Calculated properties

AlGaIr₂Ca₂ (space group C2/c), Ru-for-Ir substitution (Ru(Ir)), sublattice concentration 1/8 by r2SCAN meta-GGA => N(E) within ~0.4 eV of EF 0.395 states/eV per atom
TaSe₂H (space group R3m), neutral H vacancy (V(H)), 28-atom supercell by r²SCAN+D3(BJ) => total spin magnetic moment of the cell 0.996 Bohr magnetons, highest spin moment of any atom 0.196 Bohr magnetons
MnNa₂P₂O₇ (space group P-1), Cd-for-Na substitution (Cd(Na)) (5-fold site), sublattice concentration 1/8 by r²SCAN+rVV10 => total spin magnetic moment of the cell 21 Bohr magnetons, highest spin moment of any atom 4.434 Bohr magnetons
VCaGe₃ (space group P6₃/mmc) by DFT-LDA (remark: doubtful: it includes the strain energy of another functional's geometry) => E_form -0.45 eV per atom
Mn₂YGe₂ (space group I4/mmm), neutral interstitial Y (Yᵢ), 25-atom supercell by r2SCAN meta-GGA => N(E) within ~0.4 eV of EF 0.509 states/eV per atom, near-EF spin polarization -32.24 %, total spin magnetic moment of the cell 33.19 Bohr magnetons, highest spin moment of any atom 3.662 Bohr magnetons
ZnCaBaAs₂ (space group Cmc2₁), (110) face, 16.7 Å thin film by r2SCAN meta-GGA => ionization energy 2.92 eV
zinc-blende BeO, (110) face, 10.8 Å thin film by HSE06 hybrid DFT => electron affinity χ 0.99 eV; vs observed: BeO (P63mc): electron affinity 1.5 eV
Ga₄InSb₅ (space group Imm2) by r2SCAN meta-GGA => volume per atom 30.0 Å^3/atom
In₂Se (space group Cmcm), (001) face, 15.0 Å thin film by DFT (PBEsol) => electron work function 4.20 eV
Ti4Mn3Rh (space group Pmmm), Cu substituting for Mn (site 1 of 2), 1 in 12 by r2SCAN meta-GGA (remark: doubtful) => unit-cell parameter a 3.011 Å, b 4.277 Å, lattice parameter c 8.515 Å, average nearest-neighbor distance at the 8-coordinate dopant site 2.620 Å, atomic volume change ΔΩ/Ω0 -0.002 %
Al₃Ru₄Mo (space group I4/mmm), (100) face, 6.4 Å thin film by HISS => N(E) within ~0.2 eV of EF 0.401 states/eV per atom
orthorhombic BeSiN₂ (space group Pna2₁), Rh-for-Si substitution (Rh(Si)), sublattice concentration 1/8 by r²SCAN+D3(BJ) => total spin magnetic moment of the cell 1 Bohr magnetons, highest spin moment of any atom 0.434 Bohr magnetons
AgPdSrSi₂ (space group I-4m2), (100) face, 8.7 Å thin film by DFT (PBEsol) => γ_surf 1.11 J/m2
ScZr8 (space group P6/mmm) by DFT (PBEsol) => wavenumber of the lowest-lying optical phonon at the Brillouin zone centre (negative if imaginary) 87.30 cm-1
Al₅V, (10-10) thin film, thickness ≈ 13 Å, indexed as {11-20} in the underlying hexagonal cell, Tl substituted for the outermost Al by DFT (PBEsol) => avg. NN distance rNN 2.735 Å, geometric thickness (center to center of the outermost atoms) 13.03 Å, separation between a replacement atom and the closest atom in the rest of the thin film 2.913 Å
InAl3As2Sb2 (space group R3m), (11-20) surface, 8.5 Å film by DFT (PBEsol) => ionization energy 5.00 eV
SnNi₂As (space group Pmmn) by MACE-MPA-0 (machine-learned potential) => modulus of rigidity (Hill average) 49.57 GPa, isotropic Young's modulus in the Voigt–Reuss–Hill (VRH) scheme 130.4 GPa, Voigt-Reuss-Hill Poisson ratio ν_VRH 0.316, longitudinal sound velocity vl (polycrystalline) 4.756 km s⁻¹, transverse acoustic velocity vT in polycrystalline form 2.468 km s⁻¹, θD from the mean sound velocity 327.3 K
HfGeN₂O (space group Cc) by r2SCAN meta-GGA => theoretical direct band gap 3.903 eV
Cu3Sn (space group P63/mmc), Ir substituting for Sn, 1 in 6 by r2SCAN meta-GGA => N(E) within ~0.4 eV of EF 0.334 states/eV per atom
Cr₃V₅, (110) thin film, thickness of about 8 Å, with substitution of the outermost Cr by Mo by DFT (PBEsol) => electron work function 4.90 eV
Ta2WTiC4 (space group Cmmm) by r²SCAN+SOC => N(E) within ~0.4 eV of EF 0.319 states/eV per atom
CdMg₂S₂Se (space group Cmc2₁), (010) face, 7.1 Å thin film by HSE06 hybrid DFT => avg. NN distance rNN 2.417 Å, geometric slab thickness excluding atomic radii 5.229 Å, minimum nearest-neighbour distance 2.332 Å
HfNbCSn (space group P63mc) by DFT (PBEsol) => N(E) within ~0.2 eV of EF 0.518 states/eV per atom, modulus of rigidity (Hill average) 78.28 GPa, isotropic Young's modulus in the Voigt–Reuss–Hill (VRH) scheme 202.6 GPa, elastic constant C11 240.4 GPa, elastic constant C12 132.4 GPa, elastic constant C13 111.3 GPa
Pb₂InLa₆ (space group P-62m) by PET-OMAD-S (machine-learned potential) => E_form -0.43 eV per atom